{"formula": "B2 CoGa", "sg": "Pm-3m", "case": "Ta substituting for Ga, 1 in 16", "xc": "MACE-MPA-0 (machine-learned potential)", "ΔE_sub [eV]": -0.1}
{"formula": "Hf2InNb2", "sg": "I4/mmm", "case": "In-site Al, 1 in 5", "xc": "r²SCAN", "ΔE_sub [eV]": -0.1}
{"formula": "Al4Au3Ca2Mg", "sg": "C222", "case": "Al-site Ga (site 1 of 3), 1 in 12", "xc": "HSE06", "ΔE_sub [eV]": 0.2}
{"formula": "hexagonal vanadium diboride", "case": "vanadium-site Al, 1 in 8", "xc": "MACE-MPA-0 (machine-learned potential)", "ΔE_sub [eV]": 2.6}
{"formula": "Al2As3In", "sg": "Pmn21", "case": "In-site Ga, 1 in 4", "xc": "PBEsol", "ΔE_sub [eV]": -0.3}
{"formula": "AlHf4Ni", "sg": "I422", "case": "Al-site Ga, 1 in 4", "xc": "SG4", "ΔE_sub [eV]": -0.6}
{"formula": "Al3N7Sc4", "sg": "C2/m", "case": "Al-site Zn (site 1 of 2), 1 in 9", "xc": "LDA", "remark": "doubtful: it includes the strain energy of another functional's geometry", "ΔE_sub [eV]": 3.9}
{"formula": "V5Si3", "sg": "P63/mcm", "case": "As substituting for Si, 1 in 12", "xc": "LDA", "remark": "doubtful: it includes the strain energy of another functional's geometry", "ΔE_sub [eV]": 0.0}
{"formula": "beta-CCuNS", "sg": "P63mc", "case": "Cu-site Ga, 1 in 8", "xc": "optPBE-vdW", "remark": "doubtful: it includes the strain energy of another functional's geometry", "ΔE_sub [eV]": 0.5}
{"formula": "nickel aluminate", "sg": "I41/amd", "case": "Ni-site Ta, 1 in 4", "xc": "BEEF-vdW", "remark": "doubtful: it includes the strain energy of another functional's geometry", "ΔE_sub [eV]": -1.5}
{"formula": "CuHfPt6", "sg": "P4/mmm", "case": "Cu-site Zn, 1 in 4", "xc": "PBEsol", "ΔE_sub [eV]": -1.0}
{"formula": "AlAs3In2", "sg": "C2221", "case": "As-site Si (next to 2 Al and 2 In), 1 in 12", "xc": "rev-vdW-DF2", "ΔE_sub [eV]": 1.6}
{"formula": "Ca2Pd3Zn", "sg": "R-3m", "case": "Ca-site Y, 1 in 8", "xc": "r²SCAN", "ΔE_sub [eV]": -0.2}
{"formula": "P2Rh5Y2", "sg": "P4/mmm", "case": "P-site Te, 1 in 8", "xc": "HSE06", "ΔE_sub [eV]": 2.1}
{"formula": "Pt3AuZn4", "sg": "P4/mmm", "case": "Fe substituting for Pt (site 2 of 2), 1 in 12", "xc": "PBEsol", "ΔE_sub [eV]": 1.6}
{"formula": "BaCaO6Sn2", "sg": "Pmn21", "case": "O-site S (site 1 of 4), 1 in 24", "xc": "HSE06", "remark": "doubtful: it includes the strain energy of another functional's geometry", "ΔE_sub [eV]": 4.0}
{"formula": "ZrAuAl2", "sg": "P4/mmm", "case": "Zn substituting for Al, 1 in 16", "xc": "HSE06", "remark": "doubtful: it includes the strain energy of another functional's geometry", "ΔE_sub [eV]": 0.5}
{"formula": "Co4InSe8", "sg": "I-4m2", "case": "Se-site Te (3-fold site), 1 in 16", "xc": "r²SCAN", "ΔE_sub [eV]": 0.2}
{"formula": "GeLa2O9Zr2", "sg": "C2/m", "case": "O-site N (site 3 of 7), 1 in 18", "xc": "MACE-MPA-0 (machine-learned potential)", "ΔE_sub [eV]": 4.6}
{"formula": "BiPd9Sn2", "sg": "P4/mmm", "case": "Sn-site Al, 1 in 4", "xc": "AM05", "remark": "doubtful: it includes the strain energy of another functional's geometry", "ΔE_sub [eV]": -0.5}
{"formula": "AgHg2InS4", "sg": "Cm", "case": "Hg-site Cu (site 1 of 2), 1 in 8", "xc": "r²SCAN", "ΔE_sub [eV]": 0.1}
{"formula": "K2YSbSe4", "sg": "P2/m", "case": "P substituting for Se (next to 1 Sb and 2 Y), 1 in 16", "xc": "r²SCAN", "remark": "doubtful: the cells may differ in a second way, such as a distortion that only some of them made, so their differences needn't come from the stated change", "ΔE_sub [eV]": 2.5}
{"formula": "CuAl2-type dichromium boride", "case": "B-site Te, 1 in 8", "xc": "HSE06", "ΔE_sub [eV]": 7.0}
{"formula": "BiNbO4", "sg": "P-1", "case": "Cu substituting for Bi (7-fold site), 1 in 4", "xc": "PBEsol", "ΔE_sub [eV]": 3.0}